Calculated properties

LaVNiP₂ [I4̄m2]; vdW-DF; magnetic moment 0.35 μB per atom
discandium carbide (Sc₂C) [P3̄m1], La_Sc, 1-in-18 replacement; LDA; density of states within about 0.4 eV of the Fermi level 0.879 states/eV per atom
CuInSn(112̄0) [R3̄m], 4.5 Å thick film; r2SCAN+SOC (remark: doubtful: it includes the strain energy of another functional's geometry); surface energy 0.65 J/m²
CsNa₂H₂F [Immm]; r2SCAN; hole mass (harmonic mean over directions) 1.066 m_e
TiRh₄Al₅ [P4/mmm]; PET-OMAD-S (machine-learned potential); shear modulus (Hill average) 90.98 GPa; Young's modulus (Hill average) 230.4 GPa; elastic constant C11 283.2 GPa; elastic constant C12 103.0 GPa; elastic constant C13 120.1 GPa; elastic constant C33 228.4 GPa
Y₄Ga₃Au [Cm]; r2SCAN (remark: doubtful: the cell and its end members may not have kept one structure); energy of mixing from YGa and YAu in the Cmcm structure 37.45 meV/atom
CaCoPdGe2 [I-4m2], (100) surface, 8.1 Å film; r2SCAN; density of states within about 0.2 eV of the Fermi level 0.584 states/eV per atom; spin polarisation near the Fermi level -6.66 %; largest spin moment on one atom 1.143 μB
PdNi₃GeSi(112̄0) [P3m1], 4.0 Å thick film; r2SCAN+rVV10; work function 4.94 eV
GeSi₂ [Pmna], neutral Geᵢ, 24-atom supercell; r2SCAN; largest shift of a host atom 1.485 Å
Nb₄GaSb₂(101) [I4/mcm], 6.7 Å thick film; HSE06; work function 4.05 eV
V8Pt [I4/mmm], (101) surface, 8.6 Å film; HSE06; calculated band gap 0.00 eV
Hf₅S₆Se₄ [C2/m]; rVV10 (remark: doubtful); electron effective mass 0.58 electron masses
WRu₅(101̄0) [P6̄2m], 4.1 Å thick film; HSE12s (remark: doubtful: it includes the strain energy of another functional's geometry); surface energy 3.34 J/m²
Ir3RhAl4 [I4/mmm], Ge substituting for Al, 1 in 16; rev-vdW-DF2; density of states within about 0.4 eV of the Fermi level 0.414 states/eV per atom
boron disulfide (BS₂) [P2₁/c]; PBE0; calculated widest gap near the Fermi level 3.994 eV; calculated gap between filled and empty levels 3.994 eV
manganese antimony telluride (MnSb₂Te₄) [P1̄]; r2SCAN0 (remark: not the ground state; doubtful: it relaxed to a cell whose proportions differ from the given one's by over 8%); calculated widest gap near the Fermi level 1.872 eV; calculated gap between filled and empty levels 1.872 eV; largest spin moment on one atom 4.706 μB
Ba₆SbAsCl₂Br₄ [I4/mmm]; HSE06; formation energy -2.12 eV per atom
Rb₂ReFCl₅ [I4mm], neutral v_F, 36-atom supercell; DD-r2SCANH; calculated widest gap near the Fermi level 3.777 eV; calculated gap between filled and empty levels 3.777 eV; net spin moment of the cell 13 μB
lanthanum indium oxide (LaInO₃) [P2₁/m], (010) surface plane, 4.1 Å thick film; r2SCAN+SOC (remark: doubtful: it includes the strain energy of another functional's geometry); surface energy 0.90 J/m²
Cs2ThI4Br2 [I4/mmm]; BEEF-vdW (remark: doubtful: the cell and its end members may not have kept one structure); energy of mixing from Cs2ThI6 and Cs2ThBr6 in the Fm-3m structure 1.226 meV/atom
SrBiO₂Cl [P2₁/m], neutral v_Cl, 30-atom supercell; r2SCAN; net spin moment of the cell 1 μB; largest spin moment on one atom 0.035 μB
MnSbTe [P3m1]; LDA (remark: doubtful: it includes the strain energy of another functional's geometry); formation energy 0.14 eV per atom
Mg₆Pt₂Ag(101̄0) [P3̄m1], 8.0 Å thick film; WC; work function 3.47 eV
CdGaAsS [R3m]; PBEsol; electron effective mass 0.04 electron masses